Relaxed structures from a DFT study of Ar on Ag's site at the 1/2⟨110⟩ edge dislocation in Ag (Fm-3m)

They can include metastable forms and reference structures, such as a clean host or a free molecule. Learned potentials proposed many of the starting structures, and made any amorphous part.

The defect in the perfect supercell (Ag287Ar), relaxed in PBEsol with the first 48 atoms held:
288
Lattice="22.9323 0 0 11.4661 21.0646 0 0 0 9.93" pbc="T T T"
Ag 5.733 7.022 0
Ag 8.6 7.022 0
Ag 11.466 7.022 0
Ag 14.333 7.022 0
Ag 10.033 2.341 0.828
Ag 18.633 9.362 0.828
Ag 21.499 9.362 0.828
Ag 24.366 9.362 0.828
Ag 21.499 16.384 0.828
Ag 8.6 4.681 1.655
Ag 11.466 4.681 1.655
Ag 20.066 11.703 1.655
Ag 22.932 11.703 1.655
Ag 10.033 0 2.483
Ag 7.166 7.022 2.483
Ag 10.033 7.022 2.483
Ag 12.899 7.022 2.483
Ag 21.499 14.043 2.483
Ag 17.199 9.362 3.31
Ag 20.066 9.362 3.31
Ag 22.932 9.362 3.31
Ag 25.799 9.362 3.31
Ag 10.033 4.681 4.138
Ag 21.499 11.703 4.138
Ag 5.733 7.022 4.965
Ag 8.6 7.022 4.965
Ag 11.466 7.022 4.965
Ag 14.333 7.022 4.965
Ag 10.033 2.341 5.793
Ag 18.633 9.362 5.793
Ag 21.499 9.362 5.793
Ag 24.366 9.362 5.793
Ag 21.499 16.384 5.793
Ag 8.6 4.681 6.62
Ag 11.466 4.681 6.62
Ag 20.066 11.703 6.62
Ag 22.932 11.703 6.62
Ag 10.033 0 7.448
Ag 7.166 7.022 7.448
Ag 10.033 7.022 7.448
Ag 12.899 7.022 7.448
Ag 21.499 14.043 7.448
Ag 17.199 9.362 8.275
Ag 20.066 9.362 8.275
Ag 22.932 9.362 8.275
Ag 25.799 9.362 8.275
Ag 10.033 4.681 9.103
Ag 21.499 11.703 9.103
Ag 2.885 0.011 0.003
Ag 5.744 0.006 0.002
Ag 8.604 0.001 0.001
Ag 11.464 0.002 0.003
Ag 14.322 0.003 0.004
Ag 17.178 0.007 0.005
Ag 0.048 0.084 0.023
Ag 20.013 0.076 0.026
Ag 17.198 7.024 0
Ag 8.594 14.022 0.011
Ag 11.471 14.023 0.009
Ag 14.337 14.041 0.004
Ag 17.203 14.041 0.001
Ag 20.067 14.042 0
Ag 22.931 14.042 0
Ag 25.795 14.04 0
Ag 28.661 14.039 0.006
Ag 4.309 2.346 0.83
Ag 7.17 2.343 0.83
Ag 12.896 2.341 0.831
Ag 15.757 2.344 0.833
Ag 1.457 2.378 0.837
Ag 18.609 2.378 0.839
Ag 21.498 2.361 0.827
Ag 7.167 9.36 0.832
Ag 10.032 9.357 0.833
Ag 12.899 9.359 0.831
Ag 15.765 9.363 0.829
Ag 27.233 9.363 0.828
Ag 12.896 16.389 0.828
Ag 15.773 16.38 0.828
Ag 18.638 16.382 0.827
Ag 24.361 16.382 0.827
Ag 27.226 16.378 0.83
Ag 30.103 16.386 0.827
Ag 10.03 16.302 0.89
Ag 2.875 4.694 1.658
Ag 5.737 4.683 1.656
Ag 14.33 4.683 1.658
Ag 17.191 4.694 1.661
Ag 20.065 4.692 1.654
Ag 22.933 4.692 1.653
Ag 8.598 11.694 1.663
Ag 11.467 11.694 1.663
Ag 14.333 11.702 1.659
Ag 17.2 11.702 1.655
Ag 25.797 11.701 1.655
Ag 28.664 11.7 1.66
Ag 11.514 18.726 1.732
Ag 14.358 18.726 1.653
Ag 17.212 18.725 1.659
Ag 20.069 18.725 1.657
Ag 22.929 18.724 1.657
Ag 25.787 18.723 1.66
Ag 28.641 18.723 1.654
Ag 31.484 18.72 1.727
Ag 1.448 0.013 2.487
Ag 4.311 0.005 2.486
Ag 7.171 0.003 2.486
Ag 12.895 0.001 2.486
Ag 15.755 0.002 2.488
Ag 18.618 0.009 2.488
Ag 21.498 -0.002 2.467
Ag 4.302 7.026 2.483
Ag 15.762 7.026 2.485
Ag 18.631 7.026 2.483
Ag 21.499 7.027 2.48
Ag 24.366 7.025 2.481
Ag 10.033 14.007 2.515
Ag 12.902 14.041 2.489
Ag 15.769 14.042 2.482
Ag 18.635 14.042 2.482
Ag 24.363 14.041 2.482
Ag 27.227 14.039 2.483
Ag 30.095 14.039 2.487
Ag 2.874 2.347 3.314
Ag 5.737 2.344 3.313
Ag 8.6 2.342 3.312
Ag 11.464 2.342 3.312
Ag 14.328 2.342 3.315
Ag 17.192 2.345 3.317
Ag 20.063 2.347 3.304
Ag 22.934 2.347 3.303
Ag 5.734 9.363 3.312
Ag 8.6 9.36 3.314
Ag 11.467 9.359 3.314
Ag 14.332 9.362 3.313
Ag 11.472 16.375 3.328
Ag 14.343 16.378 3.31
Ag 17.207 16.381 3.308
Ag 20.068 16.383 3.31
Ag 22.93 16.382 3.31
Ag 25.792 16.38 3.308
Ag 28.656 16.376 3.309
Ag 31.527 16.373 3.328
Ag 4.303 4.684 4.139
Ag 7.168 4.683 4.138
Ag 12.898 4.682 4.139
Ag 15.763 4.682 4.14
Ag 18.631 4.685 4.138
Ag 21.498 4.695 4.128
Ag 24.367 4.685 4.136
Ag 7.165 11.7 4.142
Ag 12.901 11.699 4.142
Ag 15.769 11.701 4.138
Ag 18.634 11.701 4.138
Ag 24.364 11.701 4.137
Ag 27.229 11.7 4.138
Ag 12.949 18.726 4.14
Ag 15.784 18.725 4.139
Ag 18.639 18.724 4.139
Ag 21.499 18.724 4.139
Ag 24.359 18.724 4.139
Ag 27.214 18.722 4.139
Ag 30.05 18.722 4.138
Ag 32.965 18.724 4.14
Ag 10.033 11.689 4.151
Ag 0.004 0.011 4.951
Ag 2.876 0.007 4.969
Ag 5.739 0.004 4.968
Ag 8.602 0.002 4.967
Ag 11.464 0.001 4.967
Ag 14.326 0.001 4.971
Ag 17.19 0.005 4.971
Ag 20.06 0.009 4.95
Ag 17.199 7.022 4.964
Ag 20.065 7.025 4.964
Ag 22.933 7.024 4.963
Ag 25.799 7.022 4.965
Ag 8.599 14.037 4.976
Ag 11.469 14.037 4.976
Ag 14.34 14.038 4.963
Ag 17.203 14.041 4.964
Ag 20.068 14.042 4.965
Ag 22.932 14.041 4.965
Ag 25.795 14.039 4.964
Ag 28.659 14.037 4.964
Ag 1.437 2.345 5.791
Ag 4.304 2.345 5.794
Ag 7.168 2.342 5.795
Ag 12.898 2.342 5.796
Ag 15.763 2.342 5.797
Ag 18.63 2.342 5.792
Ag 21.499 2.375 5.764
Ag 7.166 9.359 5.796
Ag 10.033 9.356 5.798
Ag 12.9 9.358 5.795
Ag 15.769 9.359 5.792
Ag 27.23 9.358 5.793
Ag 10.034 16.386 5.813
Ag 12.914 16.374 5.791
Ag 15.778 16.38 5.791
Ag 18.638 16.381 5.791
Ag 24.36 16.38 5.791
Ag 27.222 16.378 5.791
Ag 30.085 16.371 5.793
Ag 11.517 18.726 6.549
Ag 31.484 18.726 6.547
Ag 2.867 4.683 6.619
Ag 5.735 4.684 6.621
Ag 14.332 4.683 6.623
Ag 17.199 4.681 6.62
Ag 20.064 4.688 6.617
Ag 22.933 4.689 6.615
Ag 8.598 11.692 6.626
Ag 11.467 11.692 6.625
Ag 14.341 11.689 6.618
Ag 17.202 11.701 6.62
Ag 25.795 11.7 6.62
Ag 28.657 11.69 6.619
Ag 14.358 18.724 6.624
Ag 17.211 18.724 6.617
Ag 20.069 18.724 6.621
Ag 22.929 18.723 6.621
Ag 25.786 18.722 6.618
Ag 28.64 18.721 6.624
Ag 4.305 0.005 7.448
Ag 7.17 0.001 7.449
Ag 21.497 0.082 7.39
Ag 4.299 7.021 7.448
Ag 15.766 7.021 7.448
Ag 18.632 7.024 7.448
Ag 21.5 7.026 7.445
Ag 24.365 7.024 7.445
Ag 12.924 14.006 7.441
Ag 15.775 14.04 7.447
Ag 18.636 14.042 7.446
Ag 24.362 14.04 7.447
Ag 27.224 14.037 7.448
Ag 30.075 14.005 7.443
Ag 12.895 0.001 7.451
Ag 15.759 0.002 7.45
Ag 10.034 14.022 7.452
Ag 12.894 21.062 7.453
Ag 30.102 21.059 7.453
Ag 2.87 2.344 8.273
Ag 5.736 2.343 8.276
Ag 8.601 2.341 8.276
Ag 11.465 2.342 8.276
Ag 14.329 2.342 8.278
Ag 17.195 2.342 8.276
Ag 20.06 2.359 8.272
Ag 22.937 2.361 8.267
Ag 5.733 9.359 8.277
Ag 8.599 9.358 8.279
Ag 11.467 9.357 8.28
Ag 14.335 9.36 8.277
Ag 11.52 16.304 8.256
Ag 31.485 16.301 8.258
Ag 14.354 16.376 8.274
Ag 17.21 16.379 8.274
Ag 20.068 16.381 8.274
Ag 22.929 16.382 8.275
Ag 25.789 16.377 8.274
Ag 28.647 16.371 8.276
Ag 4.302 4.683 9.103
Ag 7.168 4.682 9.103
Ag 12.899 4.682 9.105
Ag 15.763 4.683 9.105
Ag 18.629 4.69 9.101
Ag 21.498 4.692 9.099
Ag 24.367 4.691 9.099
Ag 7.164 11.693 9.11
Ag 10.034 11.691 9.11
Ag 12.902 11.692 9.109
Ag 15.768 11.701 9.104
Ag 18.634 11.702 9.103
Ag 24.364 11.702 9.103
Ag 27.23 11.7 9.104
Ag 12.994 18.725 9.105
Ag 15.815 18.726 9.103
Ag 18.649 18.724 9.102
Ag 21.499 18.724 9.104
Ag 24.349 18.724 9.105
Ag 27.182 18.721 9.104
Ag 30.001 18.721 9.102
Ar 32.967 18.721 9.105
Ag 20.066 7.026 9.929
Ag 22.933 7.026 9.928
Ag 25.8 7.025 9.929
